Relaxed structures from a DFT study of the reaction MoO2Br2* → MoO2Br* + Br* on Mo(321) precovered with 6.3 Br per nm²

They can include metastable forms and reference structures, such as a clean host or a free molecule. Learned potentials proposed many of the starting structures, and made any amorphous part.

A slab (Br7Mo66), relaxed in rev-vdW-DF2 with the first 30 atoms held:
73
Lattice="9.9571 0 0 -1.9914 11.1768 0 0 0 25" pbc="T T F"
Mo 0 0 6
Mo 7.966 1.863 6
Mo 5.974 3.726 6
Mo 3.983 5.588 6
Mo 1.991 7.451 6
Mo 0 9.314 6
Mo 2.987 0.532 6.841
Mo 0.996 2.395 6.841
Mo 8.961 4.258 6.841
Mo 6.97 6.121 6.841
Mo 4.978 7.983 6.841
Mo 2.987 9.846 6.841
Mo 5.974 1.065 7.683
Mo 3.983 2.927 7.683
Mo 1.991 4.79 7.683
Mo 0 6.653 7.683
Mo 7.966 8.516 7.683
Mo 5.974 10.379 7.683
Mo 8.961 1.597 8.525
Mo 6.97 3.46 8.525
Mo 4.978 5.322 8.525
Mo 2.987 7.185 8.525
Mo 0.996 9.048 8.525
Mo -0.996 10.911 8.525
Mo 3.983 0.266 9.366
Mo 1.991 2.129 9.366
Mo 0 3.992 9.366
Mo 7.966 5.854 9.366
Mo 5.974 7.717 9.366
Mo 3.983 9.58 9.366
Mo 6.996 0.797 10.207
Mo 5.014 2.669 10.21
Mo 3.011 4.534 10.194
Mo 1.015 6.385 10.207
Mo -0.986 8.249 10.229
Mo 6.982 10.117 10.243
Mo 6.016 5.054 11.038
Mo 2.031 8.758 11.024
Mo 0.029 1.293 11.08
Mo 8.014 3.168 11.086
Mo 4.033 6.91 11.061
Mo 0.038 10.615 11.059
Mo 2.993 1.86 11.821
Mo 5.022 0.003 11.904
Mo 1.036 3.71 11.87
Mo -0.976 5.569 11.925
Mo 6.98 7.45 11.901
Mo 4.987 9.339 11.916
Mo 5.976 2.368 12.721
Mo 4.012 4.247 12.723
Mo 2.031 6.105 12.74
Mo 0.03 7.905 12.727
Mo 8.004 9.749 12.804
Mo 7.971 0.492 12.873
Mo 1.011 10.36 13.416
Mo 1.045 1.177 13.489
Mo 8.996 2.898 13.512
Mo 6.976 4.887 13.517
Mo 5.015 6.633 13.474
Mo 2.986 8.514 13.48
Mo 3.968 1.667 14.233
Mo 2.039 3.476 14.232
Mo 0.085 5.242 14.245
Mo 5.981 8.993 14.319
Mo 7.917 7.184 14.404
Mo 3.756 10.933 14.388
Br -0.732 10.511 15.351
Br 8.01 0.156 15.597
Br 7.877 3.747 15.755
Br 3.122 8.885 16.036
Br -0.075 6.879 16.203
Br 4.768 1.232 16.566
Br 6.545 7.731 16.557
